Calculated properties

[HSE06] alpha-aluminum oxide (R-3c), Ga_Al-F_O, in its lowest form at each charge (remark: its two charges lie on unlike sites or axes; not checked against measurements): transition level above the valence band top at a hydrostatic volume change of -1.5% (+1/-1) = 6.700 eV, transition level above the valence band top at a hydrostatic volume change of +1.5% (+1/-1) = 6.463 eV, transition level above the valence band top at -2% biaxial strain in the (001) plane (+1/-1) = 6.783 eV, transition level above the valence band top at +2% biaxial strain in the (001) plane (+1/-1) = 6.113 eV, transition level above the valence band top at -1% strain under uniaxial stress along [100] in the most favourable orientation (+1/-1) = 6.625 eV, transition level above the valence band top at +1% strain under uniaxial stress along [100] in the most favourable orientation (+1/-1) = 6.506 eV
[HSE06] monoclinic hafnia, W_Hf-C_O, in its lowest form at each charge (remark: the supercell may bias an open shell's anisotropy; its two charges lie on unlike sites or axes; not checked against measurements): transition level above the valence band top at a hydrostatic volume change of -1.5% (0/-1) = 4.275 eV, transition level above the valence band top at a hydrostatic volume change of +1.5% (0/-1) = 4.140 eV, transition level above the valence band top at -2% biaxial strain in the (001) plane (0/-1) = 4.236 eV, transition level above the valence band top at +2% biaxial strain in the (001) plane (0/-1) = 4.199 eV, transition level above the valence band top at -1% strain under uniaxial stress along [100] (0/-1) = 4.248 eV, transition level above the valence band top at +1% strain under uniaxial stress along [100] (0/-1) = 4.146 eV
[HSE06] m-zirconium dioxide, V_O-La_Zr, in its lowest form at each charge (remark: the supercell may bias an open shell's anisotropy; not checked against measurements): transition level above the valence band top at a hydrostatic volume change of -1.5% (+1/0) = 3.956 eV, transition level above the valence band top at a hydrostatic volume change of +1.5% (+1/0) = 3.979 eV, transition level above the valence band top at -2% biaxial strain in the (001) plane (+1/0) = 4.078 eV, transition level above the valence band top at +2% biaxial strain in the (001) plane (+1/0) = 3.926 eV, transition level above the valence band top at -1% strain under uniaxial stress along [100] (+1/0) = 3.993 eV, transition level above the valence band top at +1% strain under uniaxial stress along [100] (+1/0) = 3.930 eV
[HSE06] α-quartz silicon dioxide (P3_221), Zr_Si-Zr_Si, in its lowest form at each charge (remark: the pair may not be bound; the supercell may bias an open shell's anisotropy; depends on the cell's size; not checked against measurements): transition level above the valence band top at a hydrostatic volume change of -1.5% (+1/0) = 0.666 eV, transition level above the valence band top at a hydrostatic volume change of +1.5% (+1/0) = 0.522 eV, transition level above the valence band top at -2% biaxial strain in the (001) plane (+1/0) = 0.768 eV, transition level above the valence band top at +2% biaxial strain in the (001) plane (+1/0) = 0.400 eV, transition level above the valence band top at -1% strain under uniaxial stress along [100] in the most favourable orientation (+1/0) = 0.646 eV, transition level above the valence band top at +1% strain under uniaxial stress along [100] in the most favourable orientation (+1/0) = 0.529 eV